[r2SCAN] Hf3SiC (space group Cmcm), (110) surface, 6.5 Å film: surface energy = 2.53 J/m²
[vdW-DF] ThCr2Si2-type BaRu2As2 (space group I4/mmm), (101) surface, 3.9 Å film (remark: doubtful: it includes the strain energy of another functional's geometry): surface energy = 1.15 J/m²
[HSE03] Rh8Ni (space group I4/mmm), (110) surface, 5.6 Å film (remark: doubtful: it includes the strain energy of another functional's geometry): surface energy = 2.43 J/m²
[TM] Mg2Cd3STe4 (space group R3m), (11-20) surface, 8.9 Å film (remark: doubtful: it includes the strain energy of another functional's geometry): surface energy = 0.30 J/m²
[r2SCAN+SOC] VPtB (space group Cmcm), (001) surface, 4.4 Å film (remark: doubtful: it includes the strain energy of another functional's geometry): surface energy = 2.97 J/m²
[HSE12s] Ca3Pd2In3Ge(10-10) surface (space group P-62m), thickness t = 19.7 Å (remark: doubtful: it includes the strain energy of another functional's geometry): surface energy = 0.82 J/m²
[PBEsol] Pb2SeTe(001) surface (space group I41/amd), thickness t = 9.4 Å: surface energy = 0.29 J/m²
[PBEsol] CaSn2Te3(11-20) surface (space group P-3m1), thickness t = 8.9 Å: surface energy = 0.39 J/m²
[LAK] MgS2(001) surface (space group Pa-3), thickness t = 15.2 Å (remark: doubtful: it includes the strain energy of another functional's geometry): surface energy = 0.47 J/m²
[HSE12+SOC] Hf2Zn2Ga(110) surface (space group Cmmm), thickness t = 12.0 Å (remark: doubtful: it includes the strain energy of another functional's geometry): surface energy = 2.14 J/m²
[PET-MAD-S 1.6 (machine-learned potential)] Fr2Se(110) surface (space group Fm-3m), thickness t = 6.0 Å: surface energy = 0.13 J/m²
[r2SCAN+rVV10] PbSnSSe (space group R3m), (11-20) surface, 4.2 Å film (remark: doubtful: the cells may differ in a second way, such as a distortion that only some of them made, so their differences needn't come from the stated change): surface energy = 0.28 J/m²
[PBEsol] SrMoO4 (strontium molybdate(VI)) (space group P21/c), (001)-oriented surface, thickness t = 10.5 Å (remark: doubtful: the cell isn't fully relaxed): surface energy = 0.33 J/m²
[PBEsol] Ta4CoAl(110) surface (space group P4/mcc), thickness t = 8.8 Å: surface energy = 2.97 J/m²
[r2SCAN] CuFeSb(11-20) surface (space group R3m), thickness t = 8.1 Å: surface energy = 1.04 J/m²
[r2SCAN+SOC] MgLa2N2(110) surface (space group I4/mmm), thickness t = 10.6 Å (remark: doubtful: it includes the strain energy of another functional's geometry): surface energy = 0.74 J/m²
[r2SCAN+SOC] VMo2 (space group P21/m), (001) surface, 14.9 Å film (remark: doubtful: it includes the strain energy of another functional's geometry): surface energy = 2.99 J/m²
[r2SCAN] TiMoSi4(100) surface (space group C2/m), thickness t = 13.5 Å: surface energy = 1.32 J/m²
[PBEsol] LaIrPdGa2(100) surface (space group P4/nmm), thickness t = 4.3 Å: surface energy = 1.18 J/m²
[EAM (force field)] TaWMo4Al2 (space group R-3m), (11-20) surface, 11.1 Å film: surface energy = 1.68 J/m²
[PET-OMat-S (machine-learned potential)] BaCu2HfSe4 (space group I222), (001) surface, 8.5 Å film: surface energy = 0.14 J/m²
[optB88-vdW] YCoSb2(100) surface (space group P4/nmm), thickness t = 8.5 Å (remark: doubtful: it includes the strain energy of another functional's geometry): surface energy = 1.07 J/m²
[r2SCAN+SOC] Y6GaAs2 (space group P-62m), (10-10) surface, 13.6 Å film (remark: doubtful: it includes the strain energy of another functional's geometry): surface energy = 0.69 J/m²
[HSE06] ZrGe (space group Pnma), (110) surface, 6.8 Å film (remark: doubtful: it includes the strain energy of another functional's geometry): surface energy = 1.60 J/m²
[HSE06] InGa2AlP4(11-20) surface (space group P3m1), thickness t = 7.8 Å: surface energy = 0.68 J/m²
[WC] Ga5N2As2Sb (space group R3m), (11-20) surface, 7.4 Å film (remark: doubtful: it includes the strain energy of another functional's geometry): surface energy = 0.09 J/m²
[r2SCAN] AgCu(100) surface (space group P4/nmm), thickness t = 7.1 Å: surface energy = 1.35 J/m²
[HISS] Nb3B2 (space group P4/mbm), (101) surface, 5.8 Å film (remark: doubtful: it includes the strain energy of another functional's geometry): surface energy = 3.84 J/m²
[MS0] Y2Ga3Al3(0001) surface (space group R-3m), thickness t = 9.3 Å (remark: doubtful: it includes the strain energy of another functional's geometry): surface energy = 1.12 J/m²
[r2SCAN+D3(BJ)-ATM+SOC] Sc6Ge2PTe3(010) surface (space group C2/m), thickness t = 5.9 Å: surface energy = 1.47 J/m²
[r2SCAN] Pt5Pd4 (space group Immm), (001) surface, 5.8 Å film: surface energy = 1.98 J/m²
[vdW-DF-cx] Rh3Sn4 (space group R-3m), (10-11) surface, 10.5 Å film (remark: doubtful: it includes the strain energy of another functional's geometry): surface energy = 1.25 J/m²